First-principles data

| Compound | Space group | Case | Functional | Net spin on the atom (in its Voronoi cell) [electrons] | Net s spin on the atom (in its PAW sphere) [electrons] | Net p spin on the atom (in its PAW sphere) [electrons] | Net d spin on the atom (in its PAW sphere) [electrons] |
|---|---|---|---|---|---|---|---|
| diamond cubic Si | Fd-3m | interstitial Fe next to interstitial H, charge +1, spin 1, about Cs symmetry, nucleus: Si with 4 Si at 2.36 to 2.37 Å, 3.04 Å from the atom with the most spin | HSE06 | -0.004 | 0.002 | -0.003 | 0.002 |